PBE0-D3(BJ) on r²SCAN+rVV10 geometries predicts that the reaction Sn-O + H2O → Sn-OH + H-O of one molecule with one Sn-O bond in SnO2 in the amorphous state (for one representative 2.22 Å Sn–O bond, attacked Sn coordinated by 7 O, leaving O by 3 Sn, at 113° and 139° to the breaking bond) (remark: a learned potential made the glass; the attacked bond doesn't fully break) has a calculated Eg (Γ point, TS) of 2.82 eV and a calculated zone-centre energy gap of the cell at the product geometry of 2.85 eV.
r²SCAN+rVV10 gives the reaction Si-Si + NH3 → Si-NH2 + H-Si of one molecule with one Si-Si bond in a-SiO_x with x = 1.75 (simulation cell: Si40O70) (for a typical Si–Si bond of 2.32 Å, with 3 O and 1 Si neighbors on the attacked atom and 2 O and 2 Si on the leaving atom, whose other bonds make angles of 106°, 106° and 117° with this bond) (remark: the glass is a bond-switching model; the search may have missed a lower form) a calculated Eg (Γ point, TS) of 2.71 eV.
PBE0-D3(BJ) on r²SCAN+rVV10 geometries gives the reaction B-O + HCl → B-Cl + H-O of one molecule with one B-O bond in BSG oxide with a 4:15 B-to-Si atomic ratio (simulation cell Si30B8O72) (attack on B with 3 O ligands, at one bond of length 1.37 Å selected for a low TS, leaving O attached to 1 B and 1 Si at 130° relative to the bond) (remark: the glass is a bond-switching model) a calculated supercell bandgap at the Γ point prior to insertion of the molecule of 8.25 eV and a calculated Eg(Γ) of the cell in the reactant complex of 8.14 eV.
PBE0-D3(BJ) on r²SCAN+rVV10 geometries gives the reaction W-O + H2S → W-SH + H-O of one molecule with one W-O bond in WO3 in the amorphous state (local geometry of one site selected for a low transition state: W–O 1.94 Å, W–O–W 105°, 5 O nearest neighbours at the attacked W, 2 W at the leaving O) (remark: a learned potential made the glass; its cells are open ones, with large voids) a calculated supercell bandgap at the Γ point prior to insertion of the molecule of 4.40 eV and a calculated Eg(Γ) of the cell in the reactant complex of 3.93 eV.
PBE0-D3(BJ) on r²SCAN+rVV10 geometries predicts that the reaction Si-N + H2 → Si-H + H-N of one molecule with one Si-N bond in amorphous Si4O5N2 (at one 1.74 Å bond picked as typical, with the attacked Si bonded to 2 O and 2 N, and the leaving N to 3 Si at angles of 115° and 126° to the bond) (remark: a learned potential made the glass) has a calculated supercell bandgap at the Γ point prior to insertion of the molecule of 5.80 eV, a calculated Eg(Γ) of the cell in the reactant complex of 5.84 eV and a calculated zone-centre energy gap of the cell at the product geometry of 5.93 eV.
PBE0-D3(BJ) on r²SCAN+rVV10 geometries predicts that the reaction Hf-N + H2 → Hf-H + H-N of one molecule with one Hf-N bond in Hf2Si2O5N2 in the amorphous state (for one 2.01 Å bond picked to give a low-energy transition state, where N bonded to 4 Hf (at 96°, 103° and 151° to the bond) is displaced from Hf bonded to 3 O and 2 N) (remark: a learned potential made the glass; the attacked bond doesn't fully break) has a calculated Eg (Γ point, TS) of 4.71 eV and a calculated zone-centre energy gap of the cell at the product geometry of 4.60 eV.
PBE0-D3(BJ) on r²SCAN+rVV10 geometries predicts that the reaction Al-O + HCl → Al-Cl + H-O of one molecule with one Al-O bond in LaAlO3 in the amorphous state (for cleavage of an individual 1.74 Å Al–O bond chosen for a low-lying transition state, target Al bearing 4 O, departing O shared by 2 Al and 1 La at 114° and 139° to that bond) (remark: a learned potential made the glass) has a calculated supercell bandgap at the Γ point prior to insertion of the molecule of 6.04 eV.
PBE0-D3(BJ) on r²SCAN+rVV10 geometries predicts that the reaction Te-O + HF → Te-F + H-O of one molecule with one Te-O bond in amorphous TeO2 (at one 1.89 Å bond picked for a low transition state, with the attacked Te bonded to 4 O, and the leaving O to 2 Te at an angle of 107° to the bond) (remark: a learned potential made the glass; the highest of 3 saddles) has a calculated Eg (Γ point, TS) of 4.50 eV.
PBE0-D3(BJ) on r²SCAN+rVV10 geometries gives the reaction Si-O + CH3OH → Si-OCH3 + H-O of one molecule with one Si-O bond in HfSiO4 in the amorphous state (attack on Si with 4 O ligands, at one bond of length 1.6 Å selected for a low TS, leaving O attached to 1 Si and 1 Hf at 151° relative to the bond) (remark: a learned potential made the glass; the attacked bond doesn't fully break) a calculated Eg (Γ point, TS) of 6.20 eV and a calculated zone-centre energy gap of the cell at the product geometry of 6.60 eV.